When LuNiZn4 (space group P-6m2) is calculated with MACE-MPA-0 (machine-learned potential), the formation enthalpy is -0.33 eV/atom.
When tetragonal Ga2Se4Sr (space group I422, no. 97) is calculated with PBEsol+SOC (remark: doubtful: it includes the strain energy of another functional's geometry), the formation enthalpy is -1.02 eV/atom.
We ran RPA@r2SCAN on LiBaSH (space group P4/nmm) and found that its formation enthalpy is -1.37 eV/atom.
We ran DFT (PBEsol) on tetragonal Cu3Ta (space group P4/mmm, no. 123) and found that its formation enthalpy is 0.35 eV/atom.
We ran MACE-MPA-0 (machine-learned potential) on hexagonal AgAuTeY2 (space group P-6m2, no. 187) and found that its formation enthalpy is -0.84 eV/atom.
We ran TPSS on tetragonal Cl2Cs2I2Sn (space group I4/mmm, no. 139) (remark: doubtful: it includes the strain energy of another functional's geometry) and found that its formation enthalpy is -1.47 eV/atom.
We ran SOGGA11 on NiSnP (space group F-43m) and found that its formation enthalpy is -0.18 eV/atom.
When orthorhombic Ru3Ta2W (space group Amm2, no. 38) is calculated with HSE06 hybrid DFT (remark: doubtful: it includes the strain energy of another functional's geometry), the formation enthalpy is -0.13 eV/atom.
We ran HSE06 hybrid DFT on monoclinic CGe2Si4Sn (space group Cm, no. 8) (remark: doubtful: the cell isn't fully relaxed) and found that its formation enthalpy is 0.28 eV/atom.
We ran r2SCAN-L on cubic AlLa3S (space group Pm-3m, no. 221) and found that its formation enthalpy is -0.87 eV/atom.
We ran DFT (PBEsol) on hexagonal Cu2In2YZr (space group P-6m2, no. 187) and found that its formation enthalpy is -0.34 eV/atom.
We ran MS0 on tetragonal AuBaGa3 (space group I4mm, no. 107) and found that its formation enthalpy is -0.62 eV/atom.
When monoclinic ordered MgS0.25Se0.75 (space group Cm, no. 8) is calculated with MACE-MPA-0 (machine-learned potential), the formation enthalpy is -1.29 eV/atom.
We ran r2SCAN meta-GGA on trigonal CHfSnZr (space group P-3m1, no. 164) and found that its formation enthalpy is -0.89 eV/atom.
We ran PET-OMAD-S (machine-learned potential) on In5AlN5As (space group P3m1) and found that its formation enthalpy is -0.11 eV/atom.
We ran HSE06 hybrid DFT on tetragonal GeIn2N4Zn (space group I-42m, no. 121) and found that its formation enthalpy is -0.05 eV/atom.
When trigonal AsCaMoO6 (space group P312, no. 149) is calculated with r2SCAN meta-GGA, the formation enthalpy is -2.13 eV/atom.
We ran PET-OMat-S (machine-learned potential) on rhombohedral Mo2Ta5 (space group R-3m, no. 166) and found that its formation enthalpy is -0.11 eV/atom.
We ran TM on orthorhombic Si4Ta4Ti3Zr (space group Amm2, no. 38) (remark: doubtful: it includes the strain energy of another functional's geometry) and found that its formation enthalpy is -0.64 eV/atom.
We ran MS-B86bl on YCu4Al (space group F-43m) and found that its formation enthalpy is -0.30 eV/atom.
When orthorhombic B2Rh2Y (space group Fddd, no. 70) is calculated with PET-OMAD-S (machine-learned potential), the formation enthalpy is -0.71 eV/atom.
When rhombohedral AsIRa2 (space group R-3m, no. 166) is calculated with r2SCAN meta-GGA, the formation enthalpy is -1.69 eV/atom.
When Mg2CdSe3 (space group Cc) is calculated with revTPSS (remark: doubtful: it includes the strain energy of another functional's geometry), the formation enthalpy is -1.06 eV/atom.
We ran DFT (PBEsol) on cubic AgGaSr2 (space group Fm-3m, no. 225) and found that its formation enthalpy is -0.27 eV/atom.
We ran WC on Ag2ScPd2 (space group C2/m) and found that its formation enthalpy is -0.48 eV/atom.
We ran rev-vdW-DF2 on tetragonal In2NTi6 (space group P4/mmm, no. 123) (remark: doubtful: it includes the strain energy of another functional's geometry) and found that its formation enthalpy is -0.59 eV/atom.
We ran PET-OMat-S (machine-learned potential) on tetragonal Al2EuNiZn (space group I4mm, no. 107) and found that its formation enthalpy is -0.42 eV/atom.
When tetragonal LaOsSc (space group P4/nmm, no. 129) is calculated with HSE06 hybrid DFT, the formation enthalpy is -0.24 eV/atom.
When trigonal Ag2PbS2 (space group P-3m1, no. 164) is calculated with PET-MAD-S 1.6 (machine-learned potential), the formation enthalpy is -0.34 eV/atom.
We ran r2SCAN meta-GGA on orthorhombic IrRuW2 (space group Cmmm, no. 65) and found that its formation enthalpy is -0.11 eV/atom.
We ran DFT-LDA on tetragonal Ag2Ca3Ga (space group P4/mmm, no. 123) and found that its formation enthalpy is -0.38 eV/atom.
When LaTaNi2Ge2 (space group P-3m1) is calculated with DFT (PBEsol), the formation enthalpy is -0.65 eV/atom.